First-principles data

cubic TiFe4Au (F-43m), Sc at the Ti position, site fraction 1/4 by r²SCAN (remark: doubtful) → DOS within ~0.4 eV of EF 0.655 states/eV per atom, spin polarisation of the electronic states near the Fermi level -54.93 %, total spin magnetic moment of the cell 35.7 μ_B, largest single-site spin moment (m_max) 2.618 μ_B
tetragonal Ag11AuAlSn3 (P4/mmm) by HISS (remark: doubtful) → DOS within ~0.4 eV of EF 0.223 states/eV per atom
tetragonal Hf4ZnGa (P4/mcc) by TASK → DOS within ~0.4 eV of EF 0.907 states/eV per atom
trigonal Y2HfN3 (P-3m1), neutral N monovacancy (next to 3 Hf and 3 Y), 24-atom host supercell by GGA-PBEsol → DOS within ~0.4 eV of EF 0.226 states/eV per atom